Q: What does PET-MAD-S 1.6 (machine-learned potential) give for the Pb2SnS3(110) surface [Pmmn, #59] (11.7 Å film)?
A: The surface energy per unit area is 0.21 J/m^2.